First-principles data

Task: estimate the r2SCAN+rVV10 result for Cs2ThCl4F2 (C2/m).
Answer: convex hull distance ΔE$_{hull}$ 63 meV/atom, cohesive energy 4.65 eV per atom, crystallographic density D$_x$ 4.21 g/cm³ and formation energy per atom including spin-orbit coupling -2.992 eV per atom

Task: estimate the r2SCAN+rVV10 result for Nb$_2$PtSe$_2$S$_4$ (C2/m).
Answer: elastic shear modulus 25.3 GPa, Young modulus 64.6 GPa, Poisson coefficient 0.27, crystallographic density D$_x$ 6.07 g/cm³, modulus of hydrostatic compression 36.1 GPa and Ranganathan–Ostoja-Starzewski anisotropy index 4.6